ωB97X-D3(BJ) run on gaseous Co(SiCl3)(CO)2⁻, doublet, anion of: dicarbonyl(trichlorosilyl)cobalt finished: R_Co–Si = 2.273 angstrom, Co(center)–C(ligand) distance = 1.787 angstrom, angle C-Co-C = 135 deg, C-Co-Si bond angle = 112 deg
ωB97X-D3(BJ) run on gaseous Co(SiCl3)(CO), name: carbonyl(trichlorosilyl)cobalt finished: R_Co–Si = 2.357 angstrom, R_Co–C = 1.878 angstrom, C-Co-Si bond angle = 179 deg
ωB97X-D3(BJ) run on gaseous Co(SiH3)⁻, quartet, anion of: (silyl)cobalt (remark: a ground state's spin is unsure) finished: R_Co–Si = 2.496 angstrom
ωB97X-D3(BJ) run on gaseous Co(SiH3)(CO)4⁻, doublet, anion of: tetracarbonyl(silyl)cobalt finished: R_Co–Si = 2.291 angstrom, shortest centre–ligand Co–C bond distance = 1.762 angstrom, longest Co(center)–C(ligand) distance = 2.035 angstrom, C-Co-C bond angle (min.) = 91 deg, largest carbon–cobalt–carbon bond angle = 120 deg, smallest ∠(C–Co–Si) = 86 deg